{"formula": "Ti₂TaNbRu₄", "sg": "P4/mmm, No. 123", "xc": "DFT-PBE", "formation energy from the elements [eV per atom]": -0.50}
{"formula": "BiSbTe₃", "sg": "R3m, No. 160", "xc": "PBE+D3(BJ)", "lowest optical phonon frequency at Γ (imaginary shown as negative) [cm-1]": 46.65}
{"formula": "Sr₃TiMoO₇", "sg": "I4mm, No. 107", "xc": "DFT-PBEsol", "density of states N(E) averaged over approximately EF ± 0.4 eV [states/eV per atom]": 0.229}
{"formula": "CaTiO3", "sg": "Pm-3m", "case": "on the lattice of SrTiO3", "experiment": "unstrained CaTiO3 (orthorhombic perovskite, Pnma): smallest direct gap = 3.5 eV (Gamma-Gamma, approximate)", "xc": "GW (G₀W₀@LDA)", "theoretical Eg (direct) [eV]": 3.852}
{"formula": "Hf₂WMo₃N₆", "sg": "P3m1, No. 156", "case": "at 2 GPa", "xc": "DFT-PBEsol", "atomic volume [A^3/atom]": 10.3}
{"formula": "W₃MnCo₄P₄", "sg": "Pm, No. 6", "xc": "MACE-MPA-0 (machine-learned potential)", "lowest optical phonon frequency at Γ (imaginary shown as negative) [cm-1]": 93.10}
{"formula": "ZrMoS₄", "sg": "P6̄m2, No. 187", "case": "+1.6% [0001] uniaxial strain", "xc": "PBE+D3(BJ)", "remark": "doubtful", "density of states N(E) averaged over approximately EF ± 0.2 eV [states/eV per atom]": 0.163}
{"formula": "HAlO2", "sg": "Cmc21", "case": "+0.8% biaxial strain in the (010) plane", "xc": "mBJ", "conduction-band effective mass [m₀]": 0.47}
{"formula": "SnWO5", "sg": "Pm", "case": "-2.4% uniaxial strain along [100]", "xc": "DFT-PBEsol", "maximum first-shell bond length around tin [Å]": 2.141, "average Poisson strain [%]": 0.348}
{"formula": "WMoTe₄", "sg": "Cc, No. 9", "xc": "PBE0@PBE", "theoretical E_gap [eV]": 1.86}
{"formula": "Ga₃N₂Sb", "sg": "P3m1, No. 156", "xc": "DFT-r2SCAN", "remark": "doubtful: it includes the strain energy of another functional's geometry", "formation energy from the elements [eV per atom]": -0.26}
{"formula": "Mo3Nb3CN5", "sg": "P4mm", "xc": "rev-vdW-DF2", "atomic volume [A^3/atom]": 10.5}